Calculated properties

1. Ga₈NAs₇ (space group R3): HSEsol calculated HOMO-LUMO gap 0.000 eV